copper gallium diselenide (CuGaSe2) (P3m1, #156); DFT-PBEsol; mass density: 5.547 g/cm³; average nearest-neighbor distance ⟨d_NN⟩: 2.372 Å; cell length a: 3.950 Å; c: 6.452 Å; mean distance between the selenium site and the 4 closest atoms: 2.428 Å; vs experimental value: CuGaSe2 (chalcopyrite, I-42d): density 5.56 g/cm³